Formula; Symmetry; Method; Result
Y₈Sb₃Te₄; No. 12; r2SCAN+rVV10; "dNN(Y–Sb) 3.00 Å; dNN(Y–Te) 3.04 Å"
Hf₂MnFe₅B₂; No. 127; r2SCAN; "dNN(Fe–B) 2.14 Å; dNN(Hf–B) 2.46 Å; dNN(Mn–Fe) 2.53 Å"
Sr7YbIr2O12; R32; r2SCAN; "dNN(Ir–O) 2.06 Å; dNN(Yb–O) 2.28 Å; dNN(Sr–O) 2.43 Å"
RbAgMoBr6; C2/c; r2SCAN+U+rVV10; "dNN(Mo–Br) 2.58 Å; dNN(Ag–Br) 2.63 Å; dNN(Rb–Br) 3.36 Å"
Ni15Te12O34Cl10; P-1; r2SCAN+U; "dNN(Te–O) 1.87 Å; dNN(Ni–O) 1.98 Å; dNN(Ni–Cl) 2.34 Å"
V₄Cr₂Mn₃; No. 164; r2SCAN; "dNN(V–Mn) 2.52 Å; closest V–V contact distance 2.53 Å; dNN(V–Cr) 2.55 Å"
Y₂BiPaO₈; No. 10; r2SCAN; "dNN(Bi–O) 2.07 Å; dNN(Pa–O) 2.17 Å; dNN(Y–O) 2.24 Å"
NaNb2PS10; C2/c; r2SCAN+rVV10; "dNN(P–S) 2.00 Å; closest S–S contact distance 2.02 Å; dNN(Nb–S) 2.46 Å; dNN(Na–S) 2.81 Å"
Ca₂Rh₄GeP₃; No. 115; r2SCAN; "dNN(Rh–P) 2.32 Å; dNN(Rh–Ge) 2.41 Å; dNN(Ca–Rh) 3.10 Å"
NdYb₃S₆; No. 11; r2SCAN+rVV10; "dNN(Yb–S) 2.63 Å; dNN(Nd–S) 2.89 Å"
Zr₄Zn₂In₅; No. 10; r2SCAN; "closest Zn–Zn contact distance 2.56 Å; dNN(Zn–In) 2.82 Å; dNN(Zr–Zn) 2.87 Å; closest In–In contact distance 2.95 Å"
Ba₈PdAg₂; No. 12; r2SCAN; "dNN(Ba–Pd) 3.15 Å; dNN(Ba–Ag) 3.37 Å"
Au3Ge; Pmmn; r2SCAN; dNN(Au–Ge) 2.61 Å
Rh2GaAl; Pmma; r2SCAN; "dNN(Rh–Al) 2.57 Å; dNN(Rh–Ga) 2.59 Å"
Co3Mn(PO4)4; Pm; r2SCAN+U; "dNN(P–O) 1.52 Å; dNN(Co–O) 1.85 Å; dNN(Mn–O) 1.86 Å"
KAgRhF₆; No. 149; r2SCAN; "dNN(Rh–F) 1.93 Å; dNN(Ag–F) 2.40 Å; dNN(K–F) 2.66 Å"
C₁₂H₁₀Cu₃I₃N₆; No. 2; r2SCAN+rVV10; "dNN(N–H) 1.02 Å; dNN(C–H) 1.08 Å; dNN(C–N) 1.32 Å; closest C–C contact distance 1.38 Å; dNN(Cu–N) 1.94 Å; closest Cu–Cu contact distance 2.50 Å"
Ba₆RhPdIn; No. 149; r2SCAN; "dNN(Ba–Rh) 3.07 Å; dNN(Ba–Pd) 3.18 Å; dNN(Ba–In) 3.59 Å"
Sc₄SiCSb; No. 63; r2SCAN; "dNN(Sc–C) 2.19 Å; dNN(Sc–Si) 2.87 Å; dNN(Sc–Sb) 2.89 Å"
La₄Mg₃Ag; No. 123; r2SCAN; "dNN(La–Ag) 3.33 Å; dNN(La–Mg) 3.41 Å"
LaMgAuAl₂; No. 44; r2SCAN; "dNN(Au–Al) 2.51 Å; dNN(Mg–Au) 2.64 Å; dNN(La–Al) 3.32 Å"
ordered InSb₀.₅P₀.₅; No. 122; r2SCAN+rVV10; "dNN(In–P) 2.57 Å; dNN(In–Sb) 2.81 Å"
Ag₄BiF₇; No. 12; r2SCAN+rVV10; "dNN(Bi–F) 2.19 Å; dNN(Ag–F) 2.27 Å"
Cs3Cd2Br3Cl4; Immm; r2SCAN+rVV10; "dNN(Cd–Cl) 2.57 Å; dNN(Cd–Br) 2.73 Å; dNN(Cs–Cl) 3.42 Å; dNN(Cs–Br) 3.61 Å"